DFT results

| compound | space group | case | functional | remark | result |
|---|---|---|---|---|---|
| Ag2Cu2SeO5 | P21 | - | r2SCAN+rVV10 | - | cell volume per atom 13 Å3/atom |
| Al4(P2S6)3 | #5 | - | diffusion Monte Carlo on cohesion (with LDA's fixed nodes, against r2SCAN+rVV10) | - | ΔE_coh (DMC − DFT) -0.17 eV per atom |
| Sc29Ta8Ag43 | #121 | - | r²SCAN | - | cell volume per atom 19 Å3/atom |
| C16TeS2 | P-1 | (001) surface | r2SCAN+rVV10 | - | surface energy per unit area 0.2 J/m² |
| LiMgGeOsO6 | #34 | - | r²SCAN | - | cell volume per atom 10 Å3/atom |
| Li3CoH6 | #12 | - | r²SCAN | - | density ρ 2.01 g/cm^3; E_hull (compound itself excluded from the hull) 25 meV/atom; cohesive energy per atom 2.71 eV per atom |
| LiNO3 | #167 | - | HSE06 | - | calculated min. direct gap 5.58 eV |
| TaNi3CuZn2Al | #129 | - | r²SCAN | - | density ρ 9.54 g/cm^3; E_hull (compound itself excluded from the hull) 7 meV/atom; cohesive energy per atom 4.38 eV per atom; DOS at the Fermi level 0.38 per eV per atom |
| InW3O9 | P-3m1 | - | r²SCAN | - | heat of formation -2.1 eV per atom |
| Mo3Cr | #129 | (203)-oriented surface | r²SCAN | - | surface energy per unit area 3.1 J/m² |
| Zr5FeAu2 | #166 | - | r²SCAN | - | maximum local magnetic moment 2.11 μ_B; saturation magnetic polarisation Js 0.12 T; abs((N_↑ − N_↓)/(N_↑ + N_↓)) at EF 17 %; energy of the lowest non-ferromagnetic order relative to the ferromagnetic state 11 meV per magnetic atom |
| Ni2ScRuO6 | R3 | (10-17) surface | r2SCAN+U | may be polar | surface energy per unit area 1.4 J/m² |
| CuFeSc2O6 | #73 | - | r2SCAN+U | - | heat of formation -2.5 eV per atom |
| YPtSn | #62 | (101)-oriented surface | r²SCAN | - | surface energy per unit area 1.2 J/m² |
| SrNb | P-3m1 | - | r²SCAN | - | heat of formation 0.2 eV per atom |
| CoRhBi3 | #65 | - | r2SCAN+rVV10 | - | cell volume per atom 24 Å3/atom |